Calculated properties

PBEsol predicts that V$_4$GaGe (P4/mmm, no. 123) has a DOS near E$_F$ (about ±0.4 eV) of 0.778 states/eV per atom.

AM05 gives a neutral Au vacancy in Nb6NiAu (Pm-3) (32-atom cell) a DOS near E$_F$ (about ±0.4 eV) of 1.174 states/eV per atom.

r2SCAN gives NbW$_2$ (P2$_1$/m, no. 11) a DOS near E$_F$ (about ±0.4 eV) of 0.449 states/eV per atom, an arithmetic mean of the Voigt and Reuss shear moduli of 117.8 GPa, a VRH Young's modulus of 308.2 GPa, a Poisson's ratio from the Hill-averaged bulk and shear moduli of 0.308, a polycrystalline longitudinal sound velocity of 5.241 km s⁻¹ and a speed of sound (shear waves, polycrystal) of 2.762 km s⁻¹.

HSE12s predicts that a neutral N interstitial in Nb$_8$Mn (I4/mmm, no. 139) (27-atom supercell) (remark: doubtful) has a DOS near E$_F$ (about ±0.4 eV) of 0.818 states/eV per atom.

r2SCAN predicts that a Cd substitutional on Li in LiNi$_2$P$_2$ (I4/mmm, no. 139) (1 out of 5) has a DOS near E$_F$ (about ±0.4 eV) of 0.478 states/eV per atom.

PBEsol predicts that a neutral vacancy on the Au sublattice (14-fold site) in MgYAu$_4$Al$_2$ (R-3m, no. 166) (32-atom supercell) has a DOS near E$_F$ (about ±0.4 eV) of 0.384 states/eV per atom.

r2SCAN+rVV10 gives TiRh$_6$Al$_5$ (Cmmm, no. 65) a DOS near E$_F$ (about ±0.4 eV) of 0.464 states/eV per atom.

LDA gives a neutral vacancy on the Te sublattice (site 1 of 2) in Sc$_6$GeAs$_2$Te$_3$ (P-1, no. 2) (36-atom supercell) a DOS near E$_F$ (about ±0.4 eV) of 0.479 states/eV per atom.

SCAN+rVV10 predicts that AsP (P3m1, no. 156) has a DOS near E$_F$ (about ±0.4 eV) of 0.127 states/eV per atom.

HISS predicts that a neutral Ag-on-Sc antisite (4-fold site) in Sc6AgTe2 (P-62m) (27-atom cell) has a DOS near E$_F$ (about ±0.4 eV) of 0.625 states/eV per atom.

HSE06 gives a neutral Hf vacancy in HfTi3C2 (P63/mmc) (48-atom cell) a DOS near E$_F$ (about ±0.4 eV) of 0.439 states/eV per atom.

PBEsol gives an Ag substitutional on Ir in TiIrAl$_5$ (P4/mmm, no. 123) (1 out of 4) a DOS near E$_F$ (about ±0.4 eV) of 0.478 states/eV per atom.

AM05 gives Fe$_5$Al$_6$ (C2/m, no. 12) a DOS near E$_F$ (about ±0.4 eV) of 0.895 states/eV per atom, a spin polarization near the Fermi level of -42.21 % and a maximum spin magnetic moment on a single atom of 1.780 μB.

PBEsol gives a neutral vacancy on the Al sublattice (site 3 of 6) in Ti$_4$NiAgAl$_6$ (Imm2, no. 44) (24-atom supercell) a DOS near E$_F$ (about ±0.4 eV) of 0.805 states/eV per atom.

HSEsol gives a vanadium substitutional on Ti (next to 3 C) in Ti$_4$Ga$_2$CN (P-3m1, no. 164) (1 out of 16) a DOS near E$_F$ (about ±0.4 eV) of 0.290 states/eV per atom.

LAK predicts that ordered Mg$_{0.5}$Cd$_{0.5}$B$_2$ (Pmmm, no. 47) has a DOS near E$_F$ (about ±0.4 eV) of 0.194 states/eV per atom.